Simulation summary

Formula	Symmetry	Functional	Remark	Harmonic average of the effective mass of holes over crystal directions [m_e]
monoclinic ZnAl₂HfN₄	Pm	r²SCAN	doubtful	3.725